bare Pd(111) slab, N atom (bonded to 2 C and Si, and to Pd of the surface; one of 2 alike) of intact adsorbed SiMe2(NMe2)2, coverage 0.95 per nm² | PBEsol ΔSCF on r2SCAN+rVV10 geometries (remark: not checked against measurements) | E_B(N 1s) + Φ(adsorbate-free surface) − E_B(N 1s, N bonded to 2 C and Si in SiMe2(NMe2)2 gas) 0.79 eV
Si(111) with adsorbed H covering the rest of the surface, band of the Si-Si stretch of SiH bonded to two Cl and Si (mixed with the motion of the slab's own bonds; symmetric Si-Cl stretch of Cl bonded to Si; one mode per cell) at the reacting site after the step SiHCl3(g) → SiHCl2* + Cl* (at two neighbouring top atoms (bare Si and bare Si)), 1.2 nm² cell | rev-vdW-DF2 (remark: the product may have lower forms; less sure, as it couples to atoms that were held) | harmonic vibrational wavenumber ν̃ 415 cm-1
Mo₃Si (space group Pm3̄n), free-standing (111) nanofilm (thickness 0.74 nm), 11 atomic layers, both faces Si-terminated, 300 K, current along [10-1], by projection on atomic spheres | r²SCAN | relative contribution of atomic layer 7 from the top (silicon) to the ballistic conductance 0.3 % | relative contribution of atomic layer 8 from the top (molybdenum) to the ballistic conductance 12.0 % | relative contribution of atomic layer 9 from the top (silicon) to the ballistic conductance 0.6 % | relative contribution of atomic layer 10 from the top (molybdenum) to the ballistic conductance 27.0 % | relative contribution of atomic layer 11 from the top (silicon) to the ballistic conductance 1.3 %
elementary step HCHO* → HCO* + H* on PF₃-covered Rh(111) with 3.0 preadsorbed PF₃ per nm², 1.01 nm² cell | RPBE//rev-vdW-DF2 | activation energy from the adsorbed reactant 0.19 eV | reverse activation barrier from the separately adsorbed products 0.63 eV | transition-state destabilisation relative to the clean surface, both energies referenced to the gas (positive = less stable) 0.12 eV
α-cristobalite SiO₂(101) surface with 4.9 single silanol groups per nm², band of the rock of CH3 bonded to C (mixed with the skeletal bend at CH bonded to two C and O; the 5th highest in wavenumber of 5 such; 2 modes per cell) at the reacting site after the step O-H* + Hf(OiPr)4 → O-Hf(OiPr)3* + iPrOH, 1.6 nm² cell | r2SCAN+rVV10 (remark: the product may have lower forms; less sure, as it couples to atoms that were held) | participation of the named motion in the band 40 %
hydroxylated monoclinic HfO2(001), with 7.6 bridging OH per nm², surface Hf atom (bonded to 6 O, and to S of the adsorbate; 1.1 Å below the adsorbate-free surface's top heavy atom) beside intact adsorbed H2S, coverage 0.95 per nm² | PBEsol ΔSCF on r2SCAN+rVV10 geometries (remark: its lab check passed, but had no case like this; its calibration, in a metal, may not carry over; less sure for a transition metal in a compound) | Hf 4f7/2 binding energy (referenced to the vacuum level of the adsorbate-free surface, calibrated to one measured line) 20.99 eV
H-covered GaN(0001)-2×2 with N adatoms, reaction Mg(C5H5)2(g) + H* → MgC5H5* + C5H6(g) (exchange with a surface group; the molecule's C atom bonds to the surface group's H atom, and the rest of the molecule stays on the surface) at a surface N adatom, 1.05 nm² cell | HSE06-D3(BJ)//r2SCAN+rVV10 (remark: not checked against measurements; a bond of the adsorbed molecule has already changed) | energy of adsorption before reaction, with negative values for bound states -1.26 eV
CuAl₂ (space group I4/mcm), randomly distributed Ar_Al substitutional defects, 2.9 per 100 lattice sites, or 4% of the Al sites | PBEsol (remark: many defects may have changed form on relaxing) | mass per unit volume 4.40 g/cm^3 | volumetric strain with respect to the ideal crystal with an equal number of sites (error bar of at least 0.5 percentage points) 3.1 %
α-Al₂O₃ (space group R3̄c), Si interstitial (Siᵢ), charge +2, no free-carrier scattering, 1e20 defects/cm³, 300 K, relaxation-time approximation | HSE06 (partly with r2SCAN force constants) + T-matrix and Boltzmann transport (remark: the same calculation in r2SCAN missed its lab check on dopants that give free carriers; the defect's scattering is probably a little low) | ν at 50% cumulative κ_L 3.6 THz | phonon MFP at 50% thermal conductivity accumulation 59 nm
OH-terminated amorphous InGaZnO₄ (6.9 OH nm⁻²), band of the W-F stretch of F bonded to W (one mode per cell) at the reacting site after the step O-WF5* + H2O → O-WF4(OH)* + HF (earlier: WF6 binds at O-H and loses F as HF), 1.2 nm² cell | rev-vdW-DF2 (remark: not checked against measurements; one small patch, and a learned potential made the glass; the product may have lower forms) | absolute IR intensity A per cell (E-field perpendicular to the surface) 34 km/mol
OsSi (space group Pm3̄m), free-standing [110] nanowire (d = 1.18 nm), 36 atoms per repeat, as Os18Si18 | PBEsol on rescaled r2SCAN geometries (remark: not checked against measurements) | E − E_bulk per atom at 0 K 0.737 eV/atom | excess energy normalized by the nominal surface area at 0 K 2.75 J m⁻²
a Si vacancy near the interface of nitrided SiO2 on the polar faces of 4H-SiC, 3.2 Å into the 4H-SiC from interface 1, the Si face, (0001), of 4H-SiC against nitrided SiO2, at a site bonded to 4 C | HSE06 (remark: one site in one model) | total spin magnetic moment (q = -1) 3 μ_B | R_min(C-C) across the vacancy (charge -1) 3.30 angstrom | largest atomic Hirshfeld spin population, on C, charge state -1 0.54 μ_B
4H-SiC(0001̄) surface with every top C atom bearing one H, once 6.1 O/nm² have been adsorbed, removal of one surface atom as Si(g), 0.98 nm² cell | RPBE//r2SCAN+rVV10 (remark: not checked against measurements; a rebuilt layer, which a real surface needn't reach; an upper bound; on the hexagonally stacked one of this polytype's two terraces; this coverage is unstable against its neighbours, or a lower structure was missed) | E_removal (easiest site found, any ligands from the surface) 8.63 eV
surface step Ir(CH₂CHCH₂)* + O* → Ir* + CH₂CH(CH₂)O* on the Ir(100) surface | rev-vdW-DF2 (remark: this method puts whole depositions too far uphill) | ΔE_rxn (species adsorbed separately) 0.22 eV
oxygen vacancy with 2 incorporated fluorine atoms near the interface of amorphous ZrO₂ on amorphous SiO₂, 0.3 Å into the amorphous ZrO2 from interface 1 | HSE06 (remark: one site in one model) | total spin magnetic moment (q = 0) 0.00 μ_B
adsorbate-free Pt(111) surface, ordered monolayer of the phosphonic acid C10H6F17O3P (R-PO(OH)2 → RPO3* + H2, R = 1H,1H,2H,2H-perfluorodecyl), 3 molecules per nm², 1 per cell | rev-vdW-DF2 (remark: this kind of calculation missed its lab check; such changes were mostly too negative) | work function shift relative to the uncoated surface 0.57 eV
bare Mo(110) slab, C atom (bonded to H and 2 C, and to Mo of the surface; C-C 1.46 to 1.47 Å, C-surface Mo 2.45 Å) of intact adsorbed (benzene)(1,3-cyclohexadiene)ruthenium, coverage 0.89 per nm² | r2SCAN ΔSCF on r2SCAN+rVV10 geometries (remark: not checked against measurements; partly dissociated, with a bond stretched by over 18%) | core-level C 1s binding-energy shift (relative to C bonded to H, 2 C and Ru in gaseous Ru(C6H6)(chd), a mean over 6 such atoms, after adding the adsorbate-free surface's work function) -1.28 eV | initial-state part of the C 1s shift (relative to C bonded to H, 2 C and Ru in gaseous Ru(C6H6)(chd), a mean over 6 such atoms, after adding the adsorbate-free surface's work function) 1.24 eV | final-state (screening) part of the C 1s shift (relative to C bonded to H, 2 C and Ru in gaseous Ru(C6H6)(chd), a mean over 6 such atoms, after adding the adsorbate-free surface's work function) -2.52 eV
ordered ZnSe₀.₂₅S₀.₇₅ (space group P4̄3m), Cl interstitial (Clᵢ), an ordered alloy, in the growth that favours it most, with chemical potentials relative to the elements of -1.22 eV for Cl | r2SCAN with HSE06 band edges (remark: a lower state may be missing; the guest may have taken a host atom's site; not checked against measurements) | formation energy at the VBM for charge state +1 1.82 eV
thermal ALD of CuAl on Al/Cu-terminated η2-CuAl(001) (axes b < c < a) from [CuI]3, then Al(CH3)2Cl, then H2, doses: 10 Pa for 2 s then 100 Pa for 10 s then 100 Pa for 10 s, with 5 s purges | a mean-field microkinetic model on rev-vdW-DF2 (worse than guessing on published processes) (remark: this model missed its lab check; growth may be false or begin too cold, as the functionals may put it too far downhill; growth from the precursor alone may be false; saturation is unsure, as dense layers rebuild the surface; by-products leave only because the model's crowding weakens their binding; unlimited, CVD-like growth from an endless supply of gas, off the film's composition, with solid C favoured) | net number of Al atoms deposited per unit area per cycle at 300 °C 0.96 atoms/nm² | net number of Cu atoms deposited per unit area per cycle at 300 °C 4300 atoms/nm² | net number of Al atoms deposited per unit area per cycle at 400 °C 100 atoms/nm² | net number of Cu atoms deposited per unit area per cycle at 400 °C 86000 atoms/nm²
Y/Sb co-substituted anatase TiO₂ with 1 Y and 1 Sb on the Ti sublattice per 16 f.u., lowest arrangement found, stress-free, space group C2, the ideal anatase cell's axes a ≤ b | r2SCAN+rVV10 (remark: this method missed its lab check; the cell is polar, so this may be a frozen ferroelectric's response) | ω_soft (E ∥ a) 245 cm-1 | soft-mode frequency along the b axis 245 cm-1 | soft phonon frequency for polarization along c 307 cm-1 | fraction of the a-axis ionic permittivity due to the soft mode 0.18 | proportion of the ionic dielectric response along b arising from the soft phonon 0.18 | fractional soft-mode contribution to ε_ion along c 0.20
amorphous Ga-Zn-O with Ga:Zn = 1:2, Zn atom (bonded to 4 O; 2.54 Å from the defect) at interstitial H (charge -1; as a hydroxyl; nearest metals Zn at 2.4 Å, Zn at 2.5 Å, Ga at 2.6 Å, Zn at 2.7 Å and Ga at 3.2 Å) | r²SCAN (remark: not checked against measurements; a learned potential made the glass; the structure isn't a minimum in HSE06; metals trap two of the electrons, and in HSE06 such forms are almost never as stable as charge +1; includes a lasting rearrangement of the glass; without the cell's charged background, about 0.2 eV higher per unit of positive charge; with the core hole its sign may differ) | Zn 1s binding energy shift in the initial-state approximation, relative to the Zn mean in the pristine film -0.10 eV | initial-state chemical shift of the Zn 1s XPS binding energy from the same atom's defect-free value 0.73 eV
Ti₂AlC (space group P6₃/mmc), substitutional vanadium on the Ti site | r²SCAN | q_Bader(V) 1.12 e | magnetic moment on the V atom 0 μ_B | trace of the relaxation volume tensor -4.4 Å³ | nearest V–C separation 2.03 angstrom
a-Si₃N₄ surface at coverages of 4.3 nm⁻² for NH₂ and 4.3 nm⁻² for NH, etch step (*N)2(*NH)SiF + HCl(g) → (*N)(*NH)SiClF + *NH (HCl breaking the Si-N back bond (to *N)), at the Si that starts bonded to F at 1.61, N at 1.70, N at 1.78 and N at 1.82 Å, whose 1.78 Å bond breaks, 1.16 nm² cell | r2SCAN+rVV10 (remark: one patch of a glass that a learned potential made; one site of one small amorphous model; the surface is metastable, as it has a lower form) | E_HOMO (slab, before reaction, vs. vacuum) -4.75 eV | lowest unoccupied orbital energy of the initial slab on the absolute vacuum scale -0.89 eV
Y- and W-codoped o-HfO₂ (Pca2₁), Y at 12.5% and W at 6.25% of the cation sublattice, stress-free, one quasi-random Hf26Y4W2O64 cell | r2SCAN+rVV10 | mean Y charge state from Bader partitioning, positive for electron loss 2.25 e | mean Hf charge state from Bader partitioning, positive for electron loss 2.73 e | mean W charge state from Bader partitioning, positive for electron loss 3.12 e | mean O charge state from Bader partitioning, positive for electron loss -1.35 e